r2SCAN+rVV10 with HSE06 band edges gives a film of hexagonal Hf2S(0001) on corundum-type Mg4Nb2O9(0001) (remark: this method failed a lab check: a barrier's change between two metals on one substrate) an n-type SBH of 0.815 eV and a p-type SBH of 4.43 eV.
r2SCAN+rVV10 with HSE06 band edges gives monolayer ZrS2 on Tl(0001) (remark: this method failed a lab check: a barrier's change between two contacts, against spectra) an n-type SBH of 0.278 eV and a p-type SBH of 1.71 eV.
r2SCAN with HSE06 band edges predicts that an Ir contact on InAlAs2(001) (remark: this method failed a lab check: a barrier's change between two contacts on one III–V crystal; this method failed a lab check: a barrier's change between two nitrides or other such compounds on Si or Ge) has an n-type SBH of 0.338 eV and a p-type SBH of 1.02 eV.
r2SCAN+rVV10 with HSE06 band edges predicts that Ta(110) on HfO2(−111) (baddeleyite structure) has an n-type SBH of 1.75 eV.
r2SCAN with hybrid band edges gives the interface between La0.7Al0.3O1.5 and GaN (remark: a learned potential made the glass; this method failed a lab check: barrier for electrons) a conduction band offset (CBO, La0.7Al0.3O1.5 relative to GaN) of 1.71 eV.
r2SCAN+rVV10 with HSE06 band edges gives a film of hexagonal VB2(10-11) on monoclinic YTaO4(010) (remark: this method failed a lab check: a barrier's change between two metals on one substrate) an n-type SBH of 0.976 eV and a p-type SBH of 4.66 eV.
r2SCAN+rVV10 with HSE06 band edges gives Ru(0001) on a BaO-terminated BaZrO3(001) (cubic perovskite type) substrate an n-type SBH of 2.50 eV.
r2SCAN with HSE06 band edges gives a RhGe contact on Ge(001) an n-type SBH of 0.682 eV and a p-type SBH of -0.0297 eV.
r2SCAN+rVV10 with HSE06 band edges gives Ni(001) on a KCl(110) (rock salt type) substrate an n-type SBH of 2.25 eV.
r2SCAN+rVV10 with HSE06 band edges predicts that Im-3m Fe(100) on Fd-3m MgAl2O4(100), fit 2 (remark: this method failed a lab check: a barrier's change between two metals on one substrate) has an n-type SBH of 3.05 eV and a p-type SBH of 4.22 eV.
r2SCAN+rVV10 with HSE06 band edges gives a film of MAX-phase Zr2InN(0001) on tetragonal BaAu2O4(110) (remark: this method failed a lab check: a barrier's change between two metals on one substrate) an n-type SBH of 0.461 eV and a p-type SBH of 2.54 eV.
r2SCAN+rVV10 with HSE06 band edges gives Cu3Au(111) on an Al2O3(100) (β-gallia structure) substrate an n-type SBH of 2.95 eV.
r2SCAN with HSE06 band edges gives a Tb contact on CdZnTe2(001) (remark: this method failed a lab check: a barrier's change between two contacts on one III–V crystal; this method failed a lab check: a barrier's change between two nitrides or other such compounds on Si or Ge; 4f levels left out) an n-type SBH of 0.0862 eV and a p-type SBH of 1.39 eV.
r2SCAN+rVV10 with HSE06 band edges gives Fm-3m Au(111) on I41/a SrWO4(112) (remark: this method failed a lab check: a barrier's change between two metals on one substrate) an n-type SBH of 2.51 eV and a p-type SBH of 3.44 eV.
r2SCAN+rVV10 with HSE06 band edges predicts that R-3m Sb(0001) on P-3m1 HfS2(0001) (remark: this method failed a lab check: a barrier's change between two metals on one substrate) has an n-type SBH of 0.254 eV and a p-type SBH of 1.59 eV.
r2SCAN with HSE06 band edges gives a Zr contact on Si(111) (remark: this method failed a lab check: a barrier's change between two contacts on one III–V crystal; this method failed a lab check: a barrier's change between two nitrides or other such compounds on Si or Ge) an n-type SBH of 0.360 eV and a p-type SBH of 0.759 eV. When Zr on Si is measured, the Schottky barrier for electrons is 0.55 eV (n-type) and the Schottky barrier for holes is 0.55 eV ((111) face, p-type, polycrystalline contact, photoresponse).
r2SCAN+rVV10 with HSE06 band edges gives Pb(111) on ZrO2-ended BaZrO3(001) (cubic perovskite structure) an n-type SBH of 1.73 eV.
r2SCAN+rVV10 with HSE06 band edges gives a film of body-centered cubic K(110) on antifluorite K2S(111) (remark: this method failed a lab check: a barrier's change between two metals on one substrate) an n-type SBH of 0.310 eV and a p-type SBH of 3.04 eV.
r2SCAN+rVV10 with HSE06 band edges predicts that a film of cubic SrTl(110) on β-ZrMo2O8(001) (remark: this method failed a lab check: a barrier's change between two metals on one substrate) has an n-type SBH of 0.489 eV and a p-type SBH of 3.84 eV.
r2SCAN+rVV10 with HSE06 band edges gives Fm-3m ErSb(100) on P212121 As2O5(100) (remark: this method failed a lab check: a barrier's change between two metals on one substrate; 4f levels left out) an n-type SBH of 0.0343 eV and a p-type SBH of 3.75 eV.
r2SCAN+rVV10 with HSE06 band edges gives a film of TaN(10-10) (P-6m2) on tetragonal ZnSiAs2(101) (remark: this method failed a lab check: a barrier's change between two metals on one substrate) an n-type SBH of 1.50 eV and a p-type SBH of 0.198 eV.
r2SCAN+rVV10 with HSE06 band edges predicts that a film of cubic LaH2(110) on cubic AlAs(110) (remark: this method failed a lab check: a barrier's change between two metals on one substrate) has an n-type SBH of 0.221 eV and a p-type SBH of 1.76 eV.
r2SCAN+rVV10 with HSE06 band edges predicts that Pnma NiGe(001) on C2/m Sc2Si2O7(010) (remark: this method failed a lab check: a barrier's change between two metals on one substrate) has an n-type SBH of 2.23 eV and a p-type SBH of 4.16 eV.
r2SCAN+rVV10 with HSE06 band edges gives monolayer PdS2 on Ta(110) (remark: the sheet didn't stay whole; this method failed a lab check: a barrier's change between two contacts, against spectra) an n-type SBH of 1.32 eV and a p-type SBH of 0.912 eV.